First-principles data

Compound & Symmetry & Method & Optimally tuned short-range exact-exchange fraction [%] & Quadratic spread of the Wannier function used to tune the functional [Å²] \\
\hline
LiTeO3 & R3 & an optimally tuned hybrid (PBE-based) & 24.8 & 0.91 \\
Mg$_{4}$CdTe$_{5}$ & I-4 & an optimally tuned hybrid (PBE-based) & 40.7 & 2.91 \\
Be$_{2}$GaAl$_{3}$O$_{8}$ & P2$_{1}$/c & an optimally tuned hybrid (PBE-based) & 33.2 & 0.87 \\
Mg$_{2}$Ga$_{3}$S$_{6}$ & P1 & an optimally tuned hybrid (PBE-based) & 35.8 & 1.91 \\
GdFeO3-type BaZrS$_{3}$ & - & an optimally tuned hybrid (PBE-based) & 26.9 & 2.66 \\
Sr2ThSi4O12 & P4/nbm & an optimally tuned hybrid (PBE-based) & 33.7 & 0.99 \\
K$_{7}$SmIrTa$_{7}$O$_{24}$ & P1 & an optimally tuned hybrid (PBE-based) & 17.1 & 5.05 \\
KLaCu$_{2}$Sb$_{2}$S$_{6}$ & Pmn2$_{1}$ & an optimally tuned hybrid (PBE-based) & 28.0 & 2.29 \\
BaCuSF & P4/nmm & an optimally tuned hybrid (PBE-based) & 25.3 & 2.18 \\
Ga4AlN5 & I-4m2 & an optimally tuned hybrid (PBE-based) & 26.4 & 1.38 \\
Cs$_{2}$CuAsSe$_{4}$ & I-4 & an optimally tuned hybrid (PBE-based) & 29.5 & 4.45 \\
Sr3Bi4Sb2O18 & P321 & an optimally tuned hybrid (PBE-based) & 20.0 & 0.97 \\
CdZnTe$_{2}$ & I-42d & an optimally tuned hybrid (PBE-based) & 34.4 & 3.58 \\
spinel Y$_{2}$CdS$_{4}$ & Fd-3m & an optimally tuned hybrid (PBE-based) & 33.5 & 2.23 \\
Li$_{3}$Ag$_{2}$AuGa$_{4}$Al$_{2}$O$_{12}$ & C2/m & an optimally tuned hybrid (PBE-based) & 28.6 & 1.26 \\
Tl$_{5}$GaS$_{4}$ & Pmmn & an optimally tuned hybrid (PBE-based) & 22.3 & 5.80 \\
CuAl$_{2}$PN$_{4}$ & Pmn2$_{1}$ & an optimally tuned hybrid (PBE-based) & 27.4 & 3.20 \\
SrCaTeSe & R3m & an optimally tuned hybrid (PBE-based) & 40.2 & 3.02 \\
RbInO2 & Pbca & an optimally tuned hybrid (PBE-based) & 24.9 & 1.28 \\
BeTe & F-43m & an optimally tuned hybrid (PBE-based) & 35.2 & 2.91 \\
Zn$_{3}$BeAl$_{8}$O$_{16}$ & P-4m2 & an optimally tuned hybrid (PBE-based) & 35.2 & 0.84 \\
MoTe$_{2}$O$_{7}$ & P2$_{1}$/c & an optimally tuned hybrid (PBE-based) & 24.7 & 0.91 \\
BaAg$_{2}$GeS$_{4}$ & I-42m & an optimally tuned hybrid (PBE-based) & 28.2 & 2.45 \\
Na$_{2}$Mo$_{3}$O$_{10}$ & C2/c & an optimally tuned hybrid (PBE-based) & 21.6 & 1.05 \\